Calculated properties

At the MACE-MPA-0 (machine-learned potential) level, Ga₂Al₅As₄Sb₃ (space group R3m, No. 160) shows a formation energy of -0.30 eV/atom.
According to DFT-PBEsol, MgSc₂SeSTe₂ (space group P1, No. 1) (in the MgIn₂SeSTe₂ lattice) (remark: without LO-TO splitting) has a highest zone-center phonon of 335 cm-1.